{"formula": "amorphous multicomponent oxide with In, Ga and Zn cations in a mole ratio of 1:3:6", "case": "O atom (of those within 4 Å) whose 1s level changes most at an O vacancy (charge 0)", "xc": "LAK ΔSCF on r2SCAN geometries", "remark": "not checked against measurements; a learned potential made the glass; some sites may ionize in a larger cell; some sites include a lasting rearrangement of the glass", "O 1s BE shift vs. the defect-free film's O mean (average of 33 sites) [eV]": -0.04, "Eb(O 1s, lowest of 33 sites) − Eb(O 1s, defect-free film mean) [eV]": -0.74, "O 1s binding energy minus its mean over O atoms in the defect-free film, highest of 33 sites [eV]": 1.29, "1-sigma scatter of the oxygen 1s core-electron binding energy shift (ΔCEBE) across 33 sites [eV]": 0.41, "relative O 1s binding energy (O mean in the defect-free film set to zero), mean across the 3 sites with 1 Ga + 2 Zn coordination [eV]": -0.01}
{"formula": "β-Ga2O3(-201) capped with amorphous Al2O3", "case": "O atom (bonded to 2 Al at 1.76 to 1.78 Å and 1 Ga at 2.22 Å; 4.6 Å from the defect's centre; 1.0 Å into the amorphous Al2O3 from the interface) at an O vacancy (charge 0; 0.8 Å into the β-Ga2O3 from the interface) in a stack", "xc": "r2SCAN ΔSCF on HSE06 geometries", "remark": "atoms' shifts narrowly missed their lab check; one small model of the interface; the glass has partly ordered", "change in the same atom's O 1s binding energy on introducing the defect [eV]": 0.01}
{"formula": "amorphous InGaZnO4 with an amorphous SiO2 overlayer (model #2)", "case": "O atom (bonded to 1 Al at 1.76 Å and 2 Zn at 1.91 to 1.95 Å; bonded to the added Al; 5.5 Å into the amorphous InGaZnO4 from the other interface) at Al on Ga's site with added H (charge +1; 6.3 Å into the amorphous InGaZnO4 from the interface) in a stack", "xc": "HSE06 ΔSCF", "remark": "atoms' shifts narrowly missed their lab check; one small model of the interface; includes a wider rearrangement of the stack", "O 1s binding energy shift relative to the average inside the defect-free amorphous InGaZnO4 [eV]": 0.27}
{"formula": "monoclinic HfO2(001) on amorphous SiO2", "case": "O atom (bonded to 2 Si at 1.60 to 1.64 Å with an angle of 133°; 5.9 Å from the defect's centre; 2.5 Å into the amorphous SiO2 from the interface) at an O vacancy (charge 0; 3.4 Å into the amorphous SiO2 from the interface) in a stack", "xc": "PBEsol ΔSCF on HSE06 geometries", "remark": "atoms' shifts narrowly missed their lab check; one small model of the interface", "change in the same atom's O 1s binding energy on introducing the defect [eV]": 0.00, "O 1s chemical shift due to initial-state effects, relative to the same atom in the defect-free system [eV]": -0.01, "O 1s ΔBE, final-state part (with defect minus without, same atom) [eV]": 0.01}
{"formula": "hydroxylated β-Ga2O3(010), with 5.8 terminal OH and 5.8 bridging OH per nm²", "case": "O atom (in CH3O3S; bonded to S; accepting an H bond from O; one of 2 alike) of the adsorbed product of the step OH* + MeSO3H → O3SMe* + H2O, coverage 0.73 per nm²", "xc": "r2SCAN ΔSCF on r2SCAN+rVV10 geometries", "remark": "not checked against measurements; the product may have lower forms", "O 1s binding energy shift relative to O bonded to S in gas-phase methanesulfonic acid [eV]": -1.50, "initial-state part of the O 1s shift (relative to O bonded to S in gaseous MeSO3H) [eV]": -0.22, "final-state (screening) part of the O 1s shift (relative to O bonded to S in gaseous MeSO3H) [eV]": -1.28}
{"formula": "o-phase Hf0.5Zr0.5O2 with W(001) top and bottom electrodes and 6.0 added O per nm²", "case": "O atom (bonded to 1 W at 2.03 Å and 2 Zr at 2.12 to 2.15 Å; 3.1 Å from the defect's centre; 2.2 Å into the orthorhombic Hf0.5Zr0.5O2 from the electrode's outer plane that the polarization points towards) at N on O's site (in the electrode's outer plane that the polarization points towards) in a stack", "xc": "PBEsol ΔSCF on r2SCAN geometries", "remark": "atoms' shifts narrowly missed their lab check; one small model of the interface; the stack has a lower, rebuilt form; includes a wider rearrangement of the stack; atoms move off their sites", "change in the same atom's O 1s binding energy on introducing the defect [eV]": 0.60, "O 1s chemical shift due to initial-state effects, relative to the same atom in the defect-free system [eV]": 0.65, "O 1s ΔBE, final-state part (with defect minus without, same atom) [eV]": -0.05}
{"formula": "amorphous multicomponent oxide with In, Ga and Zn cations in a mole ratio of 2:1:2", "case": "O atom (neighbours Zn at 1.88 Å (which has 3 O), In at 2.01 Å (4 O), In at 2.08 Å (6 O); 2.96 Å from the defect) at an O vacancy holding one H (charge +1; as H on metal; the missing O was bonded to 1 In, 1 Ga and 1 Zn; nearest metals Ga at 1.9 Å, Zn at 2.2 Å, Zn at 2.7 Å, In at 3.0 Å and Ga at 3.7 Å)", "xc": "HSE06 ΔSCF on r2SCAN geometries", "remark": "not checked against measurements; a learned potential made the glass; without the cell's charged background, about 0.2 eV higher per unit of positive charge", "ΔBE(O 1s) relative to the O mean in the defect-free film [eV]": -0.06}
{"formula": "amorphous Ga-Zn oxide (Ga:Zn = 2:1)", "case": "O atom (neighbours Ga at 1.90 Å (which has 4 O), Ga at 1.90 Å (4 O), Ga at 2.01 Å (5 O), Zn at 2.22 Å (5 O); 2.72 Å from the defect) at an O vacancy (charge +2; the missing O was bonded to 2 Ga and 1 Zn; nearest metals Zn at 2.4 Å, Ga at 2.5 Å, Ga at 2.8 Å, Ga at 2.9 Å and Zn at 3.3 Å)", "xc": "r2SCAN ΔSCF", "remark": "not checked against measurements; a learned potential made the glass; without the cell's charged background, about 0.2 eV higher per unit of positive charge", "ΔBE(O 1s) relative to the O mean in the defect-free film [eV]": 0.59}